Q: What does r2SCAN meta-GGA give for barium metaniobate (BaNb2O6) (Pbam) (remark: without LO-TO splitting)?
A: The highest optical phonon frequency at Γ is 837 cm^-1.

Q: What does N12 give for TiMo7 (P4/mmm) ((001)-plane biaxial strain: -2%)?
A: The DOS near E_F (about ±0.2 eV) is 0.511 states/eV per atom, the strain energy is 21.47 meV per atom and the average in-plane normal stress (+ tensile, − compressive) is -11.09 GPa.

Task: estimate the PET-OMAD-S (machine-learned potential) result for CsCl-type RhMg (Pm-3m) (remark: without LO-TO splitting).
Answer: highest optical phonon frequency at Γ 284 cm^-1

Task: estimate the DD-RSH-CAM result for Na2AcYTe4 (P2/m).
Answer: calculated VBM–CBM gap 2.4 eV

In the lab, YMn2Si2 (I4/mmm) shows an ordered moment of 2.4 μB (for Mn).
Q: What does HSE06 hybrid DFT give for YMn2Si2 (Fmmm)?
A: The DOS near E_F (about ±0.4 eV) is 0.258 states/eV per atom, the spin polarization around the Fermi energy is -26.93 % and the largest on-site spin moment is 4.070 μ_B.

Task: estimate the WC result for Hf2NbC2 (R-3m).
Answer: calculated VBM–CBM gap 0.0 eV

Q: What does HLE17 give for MgZn5S3Se3 (P3m1)?
A: The calculated E_g^dir is 2.516 eV.

Q: What does DFT (PBEsol) give for Ir2AgAuSn8 (I4/mmm)?
A: The DOS near E_F (about ±0.4 eV) is 0.431 states/eV per atom.

Q: What does DD-r2SCANH+SOC give for Li2SiSe3 (Cc)?
A: The calculated E_g^dir is 4.236 eV.

Q: What does DFT (PBEsol) give for Pd5Ni (P4/mmm)?
A: The bulk modulus is 204 GPa.

Q: What does r2SCAN meta-GGA give for KCa2Cd2As3 (R-3m) (remark: doubtful: the gap is so narrow that the bands may be inverted)?
A: The electron effective mass is 0.03 m_e.

Task: estimate the rVV10 result for Hf2SnS3Se3 (P3m1) ((0001)-plane biaxial strain: -1.5%).
Answer: volume 24 Å³ per atom